First-principles data

- third transition state in the aqueous cleavage of the Si-Si bond of Si(OH)3-Si(OH)3 (a cluster model of silicon) by HF2⁻, 3 further explicit waters, etchant at 1 mol/L, associative path; at this point: H transfer: ωB97M-V/SMD//B3LYP-D4 IAO atomic charge at the Si centre 1.96 e, intrinsic atomic orbital (IAO) charge of the departing silicon 1.14 e
- intermediate 2 of the OH⁻-induced Si-Si bond cleavage of Si(SiH₃)₂(OH)-SiH₃, a cluster model of silicon, in water, 2 further explicit waters, etchant at 1 mol/L, associative path; at this point: with the bond broken and a new group on the center: ωB97M-V/SMD//B3LYP-D4 IAO atomic charge at the Si centre 1.04 e, intrinsic atomic orbital (IAO) charge of the departing silicon -0.25 e